DFT-HSE06 run on Li16O9 in #139 finished: formation enthalpy = -1.77 eV/atom
r²SCAN+U run on VSnTiO6 in #102 finished: elastic shear modulus = 110 GPa, E-modulus = 282 GPa
DFT-r2SCAN run on NbZr2C3 in #194 finished: formation enthalpy = -0.86 eV/atom
DFT-r2SCAN run on chalcopyrite GaAs0.5P0.5 finished: high-frequency dielectric constant ε_∞ (r2SCAN) = 10.35
DFT-r2SCAN run on Bi2SrB4O10 in #2 finished: crystal density = 5.61 g/cm3, energy relative to competing phases = -9 meV per atom, cohesive energy of the solid = 5.89 eV/atom
DFT-r2SCAN run on Mg3Rb9H14F in #140 finished: elastic shear modulus = 11 GPa, E-modulus = 26 GPa
DFT-HSE06 run on Hg8Cd7PdO16 in P-1 finished: crystal density = 8.65 g/cm3, energy relative to competing phases = 33 meV per atom
DFT-r2SCAN run on Gd2RbH2S2 in #194, (0001) facet finished: γ_surf = 0.50 J m⁻²